{"compound": "aqueous-phase [Hf(HO2)(OH)3(H2O)2]", "system": "pentagonal bipyramidal, singlet, ligand bound by 1 O and 1 OH, protonated at coordinated O; ligand, in any protonation state: peroxide", "method": "B3LYP-D4/C-PCM with 12 explicit outer waters", "mean Hf–O_ligand bond distance [angstrom]": 2.105, "mean bond length from Hf to the ligand's OH [Å]": 2.256, "average hafnium–hydroxide bond distance [angstrom]": 2.079, "average hafnium–water bond length [angstrom]": 2.286, "n_HB donated to outer-shell waters": 7, "no. of H-bonds accepted from outer H₂O": 6}